First-principles data

Q: What does r2SCAN+SOC give for BaRuAs [#129]?
A: The average volume per atom is 29.1 Å3/atom.

Q: What does HSE give for ordered Hf₂.₅Zr₀.₅GaN [#38]?
A: The average volume per atom is 16.5 Å3/atom.

Task: estimate the GGA-PBEsol result for ordered PbSnSeTe₀.₅S₀.₅ [#8] (uniaxial strain ε = -0.8% along [010]) (remark: doubtful: this method may have relaxed the cell to another structure than the given one).
Answer: lowest zone-center optical phonon frequency (negative if imaginary) 34.79 cm^-1

Q: What does SevenNet-l3i5 (machine-learned potential) give for Rb₅NaO₂Te [#123]?
A: The lowest zone-center optical phonon frequency (negative if imaginary) is 40.15 cm^-1.

Task: estimate the WC result for CrB-type YGe (biaxially strained by +1.6% in the (001) plane, cell otherwise fixed).
Answer: N(E) within ~0.2 eV of EF 0.515 states/eV per atom and mean magnitude of the group velocity on the Fermi surface 4.481 10⁵ m/s

Task: estimate the GGA-PBEsol result for calcium ferrite-type CaAl₂O₄ [#62] (remark: without LO-TO splitting).
Answer: highest Γ-point phonon frequency 769 cm^-1

Q: What does HSE give for AgMgBO₃ [#2]?
A: The calculated Eg is 3.00 eV.

Q: What does r2SCAN+SOC give for BaSrAg2Ge6 [Amm2]?
A: The average volume per atom is 22.5 Å3/atom.